Simulation summary

Q: What does DFT (LDA) give for InSnSb (space group Cm)?
A: The density of states within about 0.4 eV of the Fermi energy is 0.455 states/eV per atom.

Q: What does DFT-PBEsol give for Mn2CrGeS6 (space group R3) (+3% uniaxial strain along [0001])?
A: The calculated VBM–CBM gap is 0.00 eV.